Calculated properties

Task: estimate the r2SCAN+rVV10 result for a freestanding HfO2 membrane with (111) faces and 6 cation layers, derived from the monoclinic P21/c polymorph (adsorbate-free) (remark: not checked against measurements).
Answer: surface stress along the cell's 7.26 Å edge (positive if tensile) 4.84 N/m, surface stress perpendicular to the cell's 7.26 Å edge (positive if tensile) 2.17 N/m and magnitude of the shear surface stress along the cell's 7.26 Å edge 1.42 N/m